Heusler AlTaRu$_{2}$ (space group Fm$\bar{3}$m) by PET-OMAD-S (machine-learned potential) -> ΔE$_{f}$ -0.71 eV/atom
Nb-Ir compound NbIr (space group Pmma) by SCAN (remark: doubtful: it includes the strain energy of another functional's geometry) -> ΔE$_{f}$ -0.60 eV/atom
titanium vanadium silicide TiV$_{2}$Si$_{6}$ (space group C222) by DFT-PBEsol -> ΔE$_{f}$ -0.62 eV/atom
ReMoS$_{2}$Se$_{2}$ (space group P3m1) by PET-OMAD-S (machine-learned potential) (remark: doubtful: it includes the strain energy of another functional's geometry) -> ΔE$_{f}$ -0.55 eV/atom
GeSb$_{2}$Se$_{4}$ (space group I$\bar{4}$m2) by revPBE -> ΔE$_{f}$ -0.15 eV/atom
silver indium gallium telluride Ag$_{2}$InGaTe$_{4}$ (space group Ama2) by PET-OMat-S (machine-learned potential) -> ΔE$_{f}$ -0.25 eV/atom
Ta$_{2}$Nb$_{3}$C$_{2}$N$_{3}$ (space group Amm2) by rev-vdW-DF2 (remark: doubtful: it includes the strain energy of another functional's geometry) -> ΔE$_{f}$ -0.98 eV/atom
In5GaN6 (space group Cm) by PET-MAD-S 1.6 (machine-learned potential) -> ΔE$_{f}$ -0.19 eV/atom
GaB$_{3}$PSb$_{2}$As (space group Pm) by DFT (LDA) -> ΔE$_{f}$ 0.21 eV/atom
ZnMnSSe (space group R3m) by PET-OMat-S (machine-learned potential) (remark: not the ground state) -> ΔE$_{f}$ -0.45 eV/atom
Ge$_{2}$SbBiO$_{5}$ (space group P3m1) by SevenNet-0 (machine-learned potential) (remark: doubtful: it includes the strain energy of another functional's geometry) -> ΔE$_{f}$ -0.90 eV/atom
HfRuMoN3 (space group I4mm) by DFT-PBEsol (remark: doubtful) -> ΔE$_{f}$ -0.59 eV/atom